Simulation summary

LaAg$_3$In$_2$ in Cmmm, no. 65
functional: DFT-r2SCAN
N(E$_F$): 0.40 per eV per atom

CaScInGa in P4mm, no. 99
functional: DFT-r2SCAN
N(E$_F$): 0.49 per eV per atom

iridium monoboride in P4/nmm, no. 129
functional: DFT-r2SCAN
N(E$_F$): 0.29 per eV per atom

PdCrS$_2$ in P6$_3$/mmc, no. 194
functional: DFT-r2SCAN
N(E$_F$): 0.48 per eV per atom

Mg4TiPt5 in P4/mmm
functional: DFT-r2SCAN
N(E$_F$): 0.40 per eV per atom

ordered Sr$_{0.5}$Ca$_{0.5}$Au in P4/mmm, no. 123
functional: DFT-r2SCAN
N(E$_F$): 0.66 per eV per atom

LaYCo in P21/m
functional: DFT-r2SCAN
N(E$_F$): 1.07 per eV per atom

C38-type manganese aluminum germanide
functional: DFT-r2SCAN
N(E$_F$): 0.31 per eV per atom